orthorhombic HfSi (Pnma), Hf-rich by 0.2 at.% by RPBE + dilute-defect thermodynamics (remark: the same calculation in r2SCAN missed its lab check on diffusion in compounds; a lower path may exist) → effective diffusion activation energy, Hf vacancy mechanism, c direction, 300 °C, including vacancy formation and migration 7.74 eV, effective activation energy for diffusion along c via the Si antisite-vacancy pair at 300 °C (formation + migration) 13.50 eV, total effective activation energy along c for diffusion by vacancy pairs (divacancies) at 300 °C, formation plus migration 5.51 eV, apparent activation energy for diffusion parallel to c by the Hf interstitial mechanism at 300 °C, formation and migration energies combined 7.28 eV